DFT results

Formula, Symmetry, Case, Theory, Remark, Isotropic component of the aluminum-27 hyperfine interaction [MHz], b(²⁷Al) = (A∥ − A_iso)/2 [MHz]
aluminium nitride (AlN), -, "Ti_Al, charge 0, spin 1/2, about Cs symmetry, nucleus: Al with 4 N at 1.88 to 1.90 Å, 3.16 Å from the atom with the most spin, mean of 2 alike", DD-PBE0 on HSE06 geometries, the isotropic part lacks core polarization, 8.72, 0.92
alpha-aluminum(III) oxide, "R-3c, no. 167", "Ca_Al-Si_Al pair, charge +1, spin 1/2, about C1 symmetry, nucleus: Al with 6 O at 1.85 to 1.99 Å, 1.87 Å from the atom with the most spin", DD-PBE0 on HSE06 geometries, the isotropic part lacks core polarization, -12.5, 0.76